DFT results

CsTl2MnCl5 in I4/mcm by r2SCAN+U+rVV10 -> volume per atom 29.5 Å³ per atom
Ba3Au4P2 in C2/m by r2SCAN+rVV10 -> volume per atom 26.2 Å³ per atom
AgAu2Zn2 in P4/mbm by r²SCAN -> volume per atom 16.6 Å³ per atom
Ca2Mg3In in R-3m by r²SCAN -> volume per atom 27.2 Å³ per atom
HfNiCuIn in F-43m by r²SCAN -> volume per atom 15.5 Å³ per atom
LiAc3Mn2O9 in P-3m1 by r2SCAN+U -> volume per atom 11.9 Å³ per atom
Y2RuZn2 in C2/m by r²SCAN -> volume per atom 21.0 Å³ per atom
Li8As2Po in Immm by r²SCAN -> volume per atom 17.1 Å³ per atom
Mg2TiPt3 in P4/mmm by r²SCAN -> volume per atom 15.5 Å³ per atom
PrNiGe in Pnma by r²SCAN -> volume per atom 19.4 Å³ per atom
Ba2Mg3ZnGe4 in P-4m2 by r²SCAN -> volume per atom 23.9 Å³ per atom
colusite Cu13TiSb3S16 by r²SCAN -> volume per atom 18.8 Å³ per atom